Task: estimate the r2SCAN result for Y2RuAl3 in P63/mmc.
Answer: mean Bader atomic volume of yttrium 16.1 Å³, mean Bader atomic volume of ruthenium 31.9 Å³ and mean Bader atomic volume of aluminum 17.0 Å³

Q: What does r2SCAN give for tetragonal HfZrMoZn in P4mm, No. 99?
A: The mean Bader atomic volume of hafnium is 15.8 Å³, the mean Bader atomic volume of zirconium is 15.7 Å³, the mean Bader atomic volume of molybdenum is 22.3 Å³ and the mean Bader atomic volume of zinc is 19.9 Å³.

Q: What does r2SCAN give for tetragonal Na₂HAt in P4/nmm, No. 129?
A: The mean Bader atomic volume of sodium is 10.5 Å³, the mean Bader atomic volume of hydrogen is 18.6 Å³ and the mean Bader atomic volume of astatine is 60.4 Å³.

Q: What does r2SCAN give for hexagonal Ta₂V₃Ir in P6₃/mmc, No. 194?
A: The mean Bader atomic volume of tantalum is 16.2 Å³, the mean Bader atomic volume of vanadium is 11.8 Å³ and the mean Bader atomic volume of iridium is 22.4 Å³.

Task: estimate the r2SCAN result for orthorhombic ScPdP in Pnma, No. 62.
Answer: mean Bader atomic volume of scandium 10.4 Å³, mean Bader atomic volume of palladium 17.7 Å³ and mean Bader atomic volume of phosphorus 19.2 Å³

Q: What does r2SCAN+rVV10 give for LiAgTeCl6 in P-31c?
A: The mean Bader atomic volume of lithium is 3.6 Å³, the mean Bader atomic volume of silver is 19.1 Å³, the mean Bader atomic volume of tellurium is 17.3 Å³ and the mean Bader atomic volume of chlorine is 28.9 Å³.

Q: What does r2SCAN give for hexagonal diyttrium dioxide sulfide in P3̄m1, No. 164?
A: The mean Bader atomic volume of yttrium is 13.0 Å³, the mean Bader atomic volume of oxygen is 14.5 Å³ and the mean Bader atomic volume of sulfur is 27.1 Å³.

Task: estimate the r2SCAN result for monoclinic SrPtGeO₅ in C2/c, No. 15.
Answer: mean Bader atomic volume of strontium 16.1 Å³, mean Bader atomic volume of platinum 12.7 Å³, mean Bader atomic volume of germanium 8.0 Å³ and mean Bader atomic volume of oxygen 13.2 Å³

Task: estimate the r2SCAN+U result for trigonal FeInIrO₆ in P3̄1c, No. 163.
Answer: mean Bader atomic volume of iron 8.1 Å³, mean Bader atomic volume of indium 11.2 Å³, mean Bader atomic volume of iridium 10.5 Å³ and mean Bader atomic volume of oxygen 11.8 Å³

Q: What does r2SCAN+rVV10 give for FrRbCu2Po2 in Cm?
A: The mean Bader atomic volume of francium is 43.4 Å³, the mean Bader atomic volume of rubidium is 32.2 Å³, the mean Bader atomic volume of copper is 19.1 Å³ and the mean Bader atomic volume of polonium is 50.2 Å³.

Q: What does r2SCAN give for orthorhombic CaPd₅Bi₂ in Immm, No. 71?
A: The mean Bader atomic volume of calcium is 13.0 Å³, the mean Bader atomic volume of palladium is 20.0 Å³ and the mean Bader atomic volume of bismuth is 24.1 Å³.

Task: estimate the r2SCAN result for rhombohedral Y₂PdZn₁₆ in R3m, No. 160.
Answer: mean Bader atomic volume of yttrium 16.3 Å³, mean Bader atomic volume of palladium 18.8 Å³ and mean Bader atomic volume of zinc 15.1 Å³

Q: What does r2SCAN give for tetragonal Ta₂Ru₅SiB₂ in P4/mbm, No. 127?
A: The mean Bader atomic volume of tantalum is 12.6 Å³, the mean Bader atomic volume of ruthenium is 14.9 Å³, the mean Bader atomic volume of silicon is 10.6 Å³ and the mean Bader atomic volume of boron is 7.1 Å³.

Q: What does r2SCAN+rVV10 give for monoclinic Ba₂GeO₂Te₂ in P2₁/m, No. 11?
A: The mean Bader atomic volume of barium is 26.2 Å³, the mean Bader atomic volume of germanium is 13.1 Å³, the mean Bader atomic volume of oxygen is 16.5 Å³ and the mean Bader atomic volume of tellurium is 41.6 Å³.

Q: What does r2SCAN give for tetragonal LuAg₄ in I4/m, No. 87?
A: The mean Bader atomic volume of lutetium is 14.4 Å³ and the mean Bader atomic volume of silver is 19.7 Å³.

Q: What does r2SCAN give for Y2NiCuC in P4/mmm?
A: The mean Bader atomic volume of yttrium is 15.8 Å³, the mean Bader atomic volume of nickel is 17.3 Å³, the mean Bader atomic volume of copper is 25.9 Å³ and the mean Bader atomic volume of carbon is 13.3 Å³.

Task: estimate the r2SCAN+rVV10 result for monoclinic BaYAlSe₄ in P2₁/m, No. 11.
Answer: mean Bader atomic volume of barium 27.6 Å³, mean Bader atomic volume of yttrium 15.9 Å³, mean Bader atomic volume of aluminum 5.5 Å³ and mean Bader atomic volume of selenium 36.1 Å³

Q: What does r2SCAN give for hexagonal argentous fluoride (AgF) in P6₃/mmc, No. 194?
A: The mean Bader atomic volume of silver is 16.9 Å³ and the mean Bader atomic volume of fluorine is 11.5 Å³.

Q: What does r2SCAN give for Y3Mg3PdZn2 in P-62m?
A: The mean Bader atomic volume of yttrium is 18.6 Å³, the mean Bader atomic volume of magnesium is 8.9 Å³, the mean Bader atomic volume of palladium is 44.3 Å³ and the mean Bader atomic volume of zinc is 37.6 Å³.

Q: What does r2SCAN give for tetragonal La₂Rh₄BiSb₃ in P4̄m2, No. 115?
A: The mean Bader atomic volume of lanthanum is 22.8 Å³, the mean Bader atomic volume of rhodium is 21.3 Å³, the mean Bader atomic volume of bismuth is 23.1 Å³ and the mean Bader atomic volume of antimony is 23.0 Å³.

Q: What does r2SCAN give for jarlite-type Na₂Sr₇Al₆F₃₄?
A: The mean Bader atomic volume of sodium is 7.9 Å³, the mean Bader atomic volume of strontium is 16.4 Å³, the mean Bader atomic volume of aluminum is 3.0 Å³ and the mean Bader atomic volume of fluorine is 13.7 Å³.

Task: estimate the r2SCAN+rVV10 result for cubic RaPo in Fm3̄m, No. 225.
Answer: mean Bader atomic volume of radium 35.7 Å³ and mean Bader atomic volume of polonium 63.5 Å³

Task: estimate the r2SCAN result for Zn6Ga5 in C2/m.
Answer: mean Bader atomic volume of zinc 15.5 Å³ and mean Bader atomic volume of gallium 17.9 Å³

Task: estimate the r2SCAN result for orthorhombic disodium dimolybdate (Na₂Mo₂O₇) in Cmce, No. 64.
Answer: mean Bader atomic volume of sodium 8.7 Å³, mean Bader atomic volume of molybdenum 10.2 Å³ and mean Bader atomic volume of oxygen 16.9 Å³

Q: What does r2SCAN give for FeGa2Se2S2 in C2?
A: The mean Bader atomic volume of iron is 14.2 Å³, the mean Bader atomic volume of gallium is 13.6 Å³, the mean Bader atomic volume of selenium is 31.1 Å³ and the mean Bader atomic volume of sulfur is 28.1 Å³.

Task: estimate the r2SCAN+rVV10 result for cubic Ca₃BiBr₃ in Pm3̄m, No. 221.
Answer: mean Bader atomic volume of calcium 14.8 Å³, mean Bader atomic volume of bismuth 52.8 Å³ and mean Bader atomic volume of bromine 42.7 Å³

Task: estimate the r2SCAN+rVV10 result for hexagonal lanthanum monotelluride (LaTe) in P6₃/mmc, No. 194.
Answer: mean Bader atomic volume of lanthanum 25.4 Å³ and mean Bader atomic volume of tellurium 43.6 Å³

Q: What does r2SCAN give for C14 Laves phase ErOs₂?
A: The mean Bader atomic volume of erbium is 14.0 Å³ and the mean Bader atomic volume of osmium is 19.3 Å³.

Q: What does r2SCAN give for monoclinic Mg₈Ni₂Rh in C2/m, No. 12?
A: The mean Bader atomic volume of magnesium is 7.1 Å³, the mean Bader atomic volume of nickel is 40.2 Å³ and the mean Bader atomic volume of rhodium is 50.6 Å³.

Task: estimate the r2SCAN result for orthorhombic La₅Cu₆O₄S₇ in Imma, No. 74.
Answer: mean Bader atomic volume of lanthanum 19.3 Å³, mean Bader atomic volume of copper 12.2 Å³, mean Bader atomic volume of oxygen 13.1 Å³ and mean Bader atomic volume of sulfur 23.7 Å³

Task: estimate the r2SCAN result for orthorhombic BaPt₂Al in Pmmn, No. 59.
Answer: mean Bader atomic volume of barium 27.6 Å³, mean Bader atomic volume of platinum 29.5 Å³ and mean Bader atomic volume of aluminum 8.5 Å³

Q: What does r2SCAN give for triclinic NaBi₃O₂(PO₄)₂ in P1, No. 1?
A: The mean Bader atomic volume of sodium is 8.8 Å³, the mean Bader atomic volume of bismuth is 18.9 Å³, the mean Bader atomic volume of phosphorus is 2.8 Å³ and the mean Bader atomic volume of oxygen is 15.4 Å³.